Computed values

r²SCAN+rVV10 gives a t-Hf$_{0.5}$Zr$_{0.5}$O$_2$ (112) slab in vacuum (P42/nmc, 8 cation layers) (indexed with a = 3.6 Å, b = 3.6 Å, c = 5.2 Å, alternating Hf/Zr layers, coverage of 1 H$_2$O per 37 Å² surface cell on each side) (remark: not checked against measurements; it may have no barrier to the lower form; sensitive to the arrangement of H; only metastable) a relative change in interlayer spacing from the bulk value for cation layers 7 and 8 (layer 1 at the face with the higher vacuum level) of -7.8 %.